Calculated properties

r2SCAN+rVV10 run on (101) surface of α-cristobalite SiO2 with 4.9 Q³ silanols/nm², gain peak (mostly the O-H stretch of hydrogen-bonded OH bonded to Si; the higher in wavenumber of 2 such) in the infrared difference spectrum (after less before, reacting groups only, field normal to the surface, 20 cm-1 line width) of the step Ru(chd)(CO)3 → Ru(chd)(CO)2* + CO (chd = 1,3-cyclohexadiene), slab model with a cell area of 1.6 nm² (remark: such values missed their lab check in r2SCAN+rVV10; the product may have lower forms) finished: ν̃_harm = 3758 cm^-1